* amorphous InGaZnO₄ quenched at 270 K/ps, Zn atom (bonded to 4 O at 1.89 to 2.09 Å), defect-free, quenched sample 3: HSE06 on r2SCAN geometries (remark: such values missed their lab check; a learned potential made the glass) nuclear quadrupole coupling constant C_Q of ⁶⁷Zn 21.9 MHz